First-principles data

cubic CaF2 in Fm-3m, strontium-on-calcium substitution | DFT-r2SCAN (remark: this charge state isn't settled) | distance from the Sr atom to its nearest neighbour, F (charge +1): 2.39 Å | displacement of the Sr atom from the lattice site (charge +1): 0.06 Å